First-principles data

| Crystal | Space group | Case | Functional | Remark | Result |
|---|---|---|---|---|---|
| BN | F-43m | interstitial N, charge 0, spin 1/2, about D2 symmetry, nucleus: B with 4 N at 1.44 to 1.60 Å, 1.44 Å from the atom with the most spin, mean of 4 alike | DFT-HSE06 | in a test radical the isotropic part was over 25% off the all-electron value | isotropic ¹¹B hyperfine coupling a 12.3 MHz; axial ¹¹B hyperfine coupling b (A∥ = a + 2b) 4.89 MHz |
| α-quartz silicon(IV) oxide | - | nearest-neighbor B_Si–N_O pair, charge -1, spin 1/2, about C1 symmetry, nucleus: B with 3 O at 1.47 Å and 1 N at 1.53 Å, part of the defect, 1.53 Å from the atom with the most spin | DD-PBE0 on HSE06 geometries | - | isotropic ¹¹B hyperfine coupling a -24.3 MHz; axial ¹¹B hyperfine coupling b (A∥ = a + 2b) 2.94 MHz; quadrupole coupling eQVzz/h of ¹¹B -0.59 MHz; net spin on the atom (in its Voronoi cell) -0.004 electrons |